Calculated properties

With r²SCAN+U, we obtain for FeOs2O6 (C2/m) an average volume per atom of 10.4 Å^3/atom.
With HSE, we obtain for BiSnO2Br (P4/mmm) a calculated smallest valence-to-conduction band separation at the same k-point of 0.88 eV.